{"formula": "orthorhombic GdInO3", "xc": "r2SCAN, with HSE06's ε∞", "ε(0)": 26.5}
{"formula": "Bi3SbTe6", "sg": "P21/m", "xc": "r2SCAN+rVV10", "ε(0)": 60.3}
{"formula": "X2-Sc2SiO5", "xc": "r²SCAN", "ε(0)": 13.3}
{"formula": "NaLi2ErI6", "sg": "C2", "xc": "r2SCAN+rVV10", "ε(0)": 8.1}
{"formula": "monoclinic TiTaSbO6", "sg": "Cc, monoclinic", "xc": "r2SCANh", "ε(0)": 38.8}
{"formula": "ScInS3", "sg": "I41/amd", "xc": "HSE06", "ε(0)": 12.4}
{"formula": "orthorhombic ordered MgTe0.75S0.25", "sg": "Pmm2, orthorhombic", "xc": "HSE06", "ε(0)": 7.3}
{"formula": "tetragonal Cu2BeGeS4", "sg": "I-4, tetragonal", "xc": "HSE06", "ε(0)": 8.4}
{"formula": "monoclinic Li2ZnGeO4", "sg": "Pc, monoclinic", "xc": "r2SCAN+rVV10", "ε(0)": 6.5}
{"formula": "NiAs2O4", "sg": "P42/mbc", "xc": "r2SCAN+U, with HSE06's ε∞", "ε(0)": 8.1}
{"formula": "rhombohedral BiSbTe3", "sg": "R3m, rhombohedral", "xc": "r2SCAN+rVV10", "ε(0)": 104.4}
{"formula": "monoclinic CdZn2O3", "sg": "Cc, monoclinic", "xc": "B3LYP", "ε(0)": 9.5}
{"formula": "rhombohedral MgSn(BO3)2", "sg": "R-3, rhombohedral", "xc": "r²SCAN", "ε(0)": 8.1}
{"formula": "monoclinic Be2Ge2AsP3", "sg": "C2, monoclinic", "xc": "r2SCANh", "ε(0)": 10.5}
{"formula": "α-NiMoO4", "sg": "C2/m", "xc": "r2SCAN+U, with HSE06's ε∞", "ε(0)": 9.6}
{"formula": "orthorhombic Mg2Zn3SeS4", "sg": "Cmc21, orthorhombic", "xc": "r²SCAN", "ε(0)": 7.7}
{"formula": "orthorhombic K2CuNbSe4", "sg": "Fddd, orthorhombic", "xc": "HSEsol", "ε(0)": 8.6}
{"formula": "triclinic LaGd2CuO6", "sg": "P-1, triclinic", "xc": "r2SCAN+U, with HSE06's ε∞", "ε(0)": 16.1}
{"formula": "Zn2Fe3GaO8", "sg": "R-3m", "xc": "r2SCAN+U, with HSE06's ε∞", "ε(0)": 13.7}
{"formula": "rhombohedral Ba2BiSbO6", "xc": "r2SCANh", "ε(0)": 30.2}
{"formula": "CsGaS2-mC16", "sg": "C2/c, monoclinic", "xc": "r²SCAN", "ε(0)": 7.8}
{"formula": "TlZnAsO4", "sg": "P21", "xc": "r²SCAN", "ε(0)": 12.8}
{"formula": "monoclinic ordered In0.75Al0.25N", "sg": "Cm, monoclinic", "xc": "r²SCAN", "ε(0)": 11.7}
{"formula": "cubic Ca3CdTe4", "sg": "P-43m, cubic", "xc": "r2SCAN+rVV10", "ε(0)": 7.0}
{"formula": "triclinic La10Bi8O27", "sg": "P1, triclinic", "xc": "r²SCAN", "ε(0)": 18.9}
{"formula": "rhombohedral Mn3TeO6", "sg": "R-3, rhombohedral", "xc": "r2SCAN+U, with HSE06's ε∞", "ε(0)": 11.6}
{"formula": "BGO (Bi4Ge3O12)", "xc": "r2SCANh", "ε(0)": 14.7, "measured": "static permittivity = 16.4 (eulytite, single crystal, 298 K)"}
{"formula": "tetragonal ordered CaTe0.8S0.2", "sg": "I-4m2, tetragonal", "xc": "HSEsol", "ε(0)": 8.2}
{"formula": "trigonal CuScS2", "sg": "P3m1, trigonal", "xc": "r2SCANh", "ε(0)": 16.2}
{"formula": "BaZn2O3", "sg": "Cmc21", "xc": "r²SCAN", "ε(0)": 12.9}
{"formula": "tetragonal KGaTe2", "sg": "I-42d, tetragonal", "xc": "HSE06+D3", "ε(0)": 10.2}
{"formula": "Ca5VO6", "sg": "C2/m", "xc": "r2SCAN, with HSE06's ε∞", "ε(0)": 12.6}